First-principles data

## a-In–Ga–Zn–O with cation ratio In:Ga:Zn = 4:2:3, In atom (bonded to 5 O; 2.97 Å from the defect) at an O vacancy (charge +2; the missing O was bonded to 1 In, 1 Ga and 1 Zn; nearest metals Zn at 2.1 Å, Ga at 2.4 Å, In at 2.5 Å, In at 3.0 Å and Zn at 3.0 Å)
HSE06 on r2SCAN geometries results
remark: such values missed their lab check, which had only other elements; a learned potential made the glass; the sign means little, as η is near 1
quadrupole coupling C_Q of ¹¹⁵In: 291 MHz

## amorphous InGaZnO4 of low density (5.53 g/cm³), In atom (bonded to 5 O; to 6 O without the defect; 2.32 Å from the defect) at an O vacancy (charge +2; the missing O was bonded to 2 In, 1 Ga and 1 Zn; nearest metals Ga at 2.2 Å, In at 2.3 Å, In at 2.6 Å, Zn at 3.7 Å and Zn at 3.7 Å)
LAK on r2SCAN geometries results
remark: such values missed their lab check, which had only other elements; a learned potential made the glass; includes a lasting rearrangement of the glass
quadrupole coupling C_Q of ¹¹⁵In: 118 MHz

## a-In–Ga–Zn–O with cation ratio In:Ga:Zn = 10:1:1, In atom (bonded to 5 O; 3.95 Å from the defect) at an O vacancy holding one H (charge +1; as H on metal; the missing O was bonded to 2 In, 1 Ga and 1 Zn; nearest metals In at 2.1 Å, Zn at 2.2 Å, In at 2.2 Å, Ga at 2.4 Å and In at 3.6 Å)
HSE06 on r2SCAN geometries results
remark: such values missed their lab check, which had only other elements; a learned potential made the glass
quadrupole coupling C_Q of ¹¹⁵In: 206 MHz

## a-In–Ga–Zn–O with cation ratio In:Ga:Zn = 3:1:1, In atom (bonded to 6 O at 2.10 to 2.44 Å), defect-free, melt-quenched sample 1
r2SCAN with semicore states results
remark: such values missed their lab check, which had only other elements; a learned potential made the glass
quadrupole coupling C_Q of ¹¹⁵In: 131 MHz

## a-In–Ga–Zn–O with cation ratio In:Ga:Zn = 2:1:1, In atom (bonded to 6 O; 3.85 Å from the defect) at interstitial H (charge -1; as H on metal; nearest metals In at 1.8 Å, Zn at 2.0 Å, In at 2.8 Å, In at 2.9 Å and Ga at 2.9 Å)
LAK on r2SCAN geometries results
remark: such values missed their lab check, which had only other elements; a learned potential made the glass; usually not the lowest form at this charge
quadrupole coupling C_Q of ¹¹⁵In: 204 MHz

## amorphous In-Ga-Zn oxide (In:Ga:Zn = 4:1:1), In atom (bonded to 5 O; 3.50 Å from the defect) at interstitial H (charge -1; as a hydroxyl; nearest metals In at 2.5 Å, Zn at 2.6 Å, In at 2.7 Å, In at 2.7 Å and In at 3.0 Å)
r2SCAN results
remark: such values missed their lab check, which had only other elements; a learned potential made the glass; it may ionize in a larger cell; metals trap two of the electrons, and in HSE06 such forms are almost never as stable as charge +1
quadrupole coupling C_Q of ¹¹⁵In: 249 MHz
field-gradient asymmetry η: 0.40